At the r²SCAN+D3(BJ) level, C₁₀H₂F₄O₂Te (P1̄, No. 2) shows a calculated minimum direct band gap of 2.904 eV.

According to r2SCAN, MgBi (P63/mmc) has a calculated band gap of 0.0 eV.

According to r2SCAN, O3-NaScO₂ has a harmonic mean of the directional hole effective masses of 1.018 m0.

According to PBEsol, LaSiNbO₆ (P3̄1c, No. 163) has a lowest optical-branch frequency at the BZ center (negative for an imaginary mode) of 84.56 1/cm, an orientationally averaged electronic relative permittivity εr,∞ of 4.465, a directionally averaged long-wavelength refractive index of 2.113 and a birefringence (ne − no) of -0.120.

According to GW (G₀W₀@r²SCAN), Li₃BiO₄ (I4̄3m, No. 217) (using the Li₃NbO₄ cell parameters) has a calculated minimum direct band gap of 3.900 eV.

At the PET-OMat-S (machine-learned potential) level, Sc₅Fe₄Ga (P4/mmm, No. 123) shows a B0 of 78 GPa.

According to AM05, Zr₃Fe₂Cu (Cmmm, No. 65) (biaxially strained by -1% in the (001) plane) has a DOS within ~0.2 eV of EF of 0.735 states/eV per atom.

According to r2SCAN, ZrTi₂N₃ (I4/mmm, No. 139) (-2.25% [110] uniaxial strain) (remark: doubtful) has an E_strain of 9.043 meV per atom.

According to PBEsol, Be₂HgZnTeSe₃ (Cm, No. 8) has a harmonic mean of the directional hole effective masses of 0.257 m0.

At the PBEsol level, Zr3Fe2Ni (I4/mmm) shows a heat of formation of -0.3 eV per atom.

According to mBEEF, Ca₄Cd₂As₂BiSb (Cm, No. 8) has a calculated minimum direct band gap of 0.781 eV.

According to PBEsol, Zr₁₀PdPt (C2/m, No. 12) has a B0 of 114 GPa.

At the optB88-vdW level, scheelite SrWO4 (I41/a) (-1.5% uniaxial strain along [110]) shows an E_strain of 1.166 meV per atom and a uniaxial tensile stress (negative in compression) of -1.680 GPa.

According to HSE06+D3(BJ), Pt₅PdS₁₂ (C2/m, No. 12) (using the Pt₅PdSe₁₂ cell parameters) has a calculated band gap of 1.2 eV.

At the r²SCAN+D3(BJ) level, CH₃N₃O₂S (P1̄, No. 2) (at a pressure of 0.5 GPa) shows a lowest optical-branch frequency at the BZ center (negative for an imaginary mode) of 51.73 1/cm.

At the HSE06 level, AgZnBi (C2/m, No. 12) (biaxially strained by +1.2% in the (010) plane) shows a volume per atom of 23 Å3/atom.

At the LDA level, SrCuBi (P4/nmm, No. 129) shows a lowest optical-branch frequency at the BZ center (negative for an imaginary mode) of 34.34 1/cm.

At the SevenNet-l3i5 (machine-learned potential) level, NaBa₂Sr₂B₃N₆ (Fmmm, No. 69) shows a heat of formation of -1.1 eV per atom.

At the PET-OMat-S (machine-learned potential) level, Cu₆Sn (R3̄m, No. 166) shows a volume per atom of 13 Å3/atom.

At the PBEsol level, Cd₂SnSiAs₂Sb₂ (P1, No. 1) shows a volume per atom of 29 Å3/atom.

At the PBEsol level, W₂Pt₂AlCu (P2₁/m, No. 11) (biaxially strained by -3% in the (001) plane) shows a DOS within ~0.4 eV of EF of 0.455 states/eV per atom, an E_strain of 33.46 meV per atom and a mean biaxial stress (tension positive) of -13.13 GPa.

According to r2SCAN, Bi₄P₃Se (Pm, No. 6) has a calculated band gap of 0.0 eV.

At the r2SCAN level, Ni9ZnSb2 (P4/mmm) shows a magnetization M of 0.1 μB/atom.

According to PBEsol+D3(BJ), C₄H₁₀F₄GeS₂ (P2₁/c, No. 14) (at a pressure of 4.5 GPa) (remark: doubtful) has an electron effective mass m* of 2.41 m0.

At the LDA level, UCuGa (P6̄2m, No. 189) shows a DOS within ~0.2 eV of EF of 2.032 states/eV per atom, a spin polarisation in the vicinity of the Fermi level of 65.84 % and a highest spin magnetic moment among all atomic sites of 2.082 μB.

At the LDA level, TaAg2Al2Ge (I4/mmm) (remark: doubtful: it includes the strain energy of another functional's geometry) shows a heat of formation of 0.0 eV per atom.

According to rev-vdW-DF2, Al₂SeS (R3m, No. 160) has a B0 of 32 GPa.

According to optB88-vdW, SrAl₂ZrO₆ (R32, No. 155) (remark: doubtful) has a harmonic mean of the directional hole effective masses of 2.005 m0.

According to r2SCAN, TaPt₇ (C2/m, No. 12) has a cell parameter a of 8.911 Å, a b-axis lattice constant of 3.918 Å, a c-axis lattice parameter of 7.966 Å, a mass density of 20.71 g/cm³, a nearest-neighbor distance averaged over all atoms of 2.754 Å and a lattice angle β of the conventional cell of 116.9 °.

At the EAM (force field) level, Ni₃Pt₄Cu (P4/mmm, No. 123) (+2% [001] uniaxial strain) shows an E_strain of 1.154 meV per atom and a uniaxial tensile stress (negative in compression) of 1.516 GPa.

According to HSE06, PdCr2Te4 (C2/m) (remark: not the ground state) has a highest spin magnetic moment among all atomic sites of 3.344 μB.

At the HSE03+SOC level, SrCaPd2Al4Si2 (C2) (+1.2% biaxial strain in the (100) plane) shows a DOS within ~0.2 eV of EF of 0.242 states/eV per atom.